| compound | case | theory | remark | mean cation Bader charge in cation plane 7 [e] | mean cation Bader charge in cation plane 8 [e] |
|---|---|---|---|---|---|
| wurtzite Al₀.₆₇Sc₀.₃₃N(0001) film sandwiched between two Al(111) electrodes under short-circuit boundary conditions | 8 cation planes thick, ordered alloy with zigzag chains of the rarer cation, fcc Al strained to fit the film, abrupt single-domain model, with 1/3 H added for each outermost cation at its top interface, polarized away from the top interface, planes counted from the interface that the polarization points away from | r²SCAN+rVV10 | not checked against measurements; an electrode reconstructed | 2.23 | 2.05 |